With rev-vdW-DF2, we obtain for the band of the scissor of CH2 bonded to two C (mixed with the bend of CH bonded to two C and Ir; C-C stretch of CH bonded to two C and Ir; 3 modes per cell) at the reacting site after the step O-H* + Ir(MeCp)(chd) → O-Ir(chd)* + MeCpH (chd = 1,3-cyclohexadiene) on alpha-cristobalite SiO2 (101) surface carrying 4.9 × 10¹⁴ single silanols/cm² (1.6 nm² cell) (remark: such values missed their lab check in r2SCAN+rVV10; the product may have lower forms) an intensity-weighted ⟨ν̃_harm⟩ of 1424 cm⁻¹.